- MnNi8Zn3N3 in Pmmm, No. 47, neutral point defect V_N, N-rich: r2SCAN meta-GGA E_form 0.55 eV